Simulation summary

We ran r2SCAN+rVV10 on non-polar orthorhombic (Pbcn) Hf0.5Zr0.5O2 with Y on 3.12% of the cation sites and H on 1.56% of the anion sites (stress-free, one quasi-random Zr16Hf15YO63H cell) and found that its effective number of nearest neighbors of O is 2.9, its mean bond length around O is 2.089 angstrom, its effective number of nearest neighbors of H is 2.9 and its mean bond length around H is 2.137 angstrom.
When tetragonal (P42/nmc) HfO2 co-doped with 6.25 at.% Sr and 6.25 at.% Mo (cation basis) (stress-free, one quasi-random Hf28Sr2Mo2O64 cell) is calculated with r2SCAN+rVV10 (remark: the tetragonal cell is distorted, and is tetragonal only on average), the effective number of nearest neighbors of O is 3.1 and the mean bond length around O is 2.103 angstrom.
We ran r2SCAN+rVV10 on polar orthorhombic (Pca21) ZrO2 with Al on 6.25% of the cation sites and Ta on 6.25% of the cation sites (clamped to the polar phase's (001) plane at -2% biaxial strain, in its own lowest orientation, one quasi-random Zr28Al2Ta2O64 cell) and found that its effective number of nearest neighbors of O is 3.2 and its mean bond length around O is 2.116 angstrom.
When Hf0.5Zr0.5O2 + 12.5 at.% La (cation basis), orthorhombic Pbca, antipolar, with 3.12% of O sites empty to balance the dopant charge (clamped to the polar phase's (001) plane at +2% biaxial strain, in its own lowest orientation, one quasi-random Hf14Zr14La4O62 cell) is calculated with r2SCAN+rVV10, the effective number of nearest neighbors of O is 3.2 and the mean bond length around O is 2.155 angstrom.
We ran r2SCAN+rVV10 on lanthanum and niobium co-doped HfO2, antipolar orthorhombic phase (Pbca), at 6.25% and 6.25% of cation sites, respectively (clamped to the polar phase's (001) plane at +2% biaxial strain, in its own lowest orientation, one quasi-random Hf28La2Nb2O64 cell) and found that its effective number of nearest neighbors of O is 3.3 and its mean bond length around O is 2.146 angstrom.
When Hf0.5Zr0.5O2 + 6.25 at.% Eu (cation basis), orthorhombic Pbca, antipolar, with 1.56% of O sites empty to balance the dopant charge (stress-free, one quasi-random Hf15Zr15Eu2O63 cell) is calculated with r2SCAN+rVV10, the effective number of nearest neighbors of O is 3.4 and the mean bond length around O is 2.143 angstrom.
When polar orthorhombic (Pca21) Hf0.5Zr0.5O2 with Ca on 6.25% of the cation sites and compensating vacancies on 3.12% of the O sites (clamped to the polar phase's (001) plane at +2% biaxial strain, in its own lowest orientation, one quasi-random Hf15Zr15Ca2O62 cell) is calculated with r2SCAN+rVV10, the effective number of nearest neighbors of O is 3.3 and the mean bond length around O is 2.142 angstrom.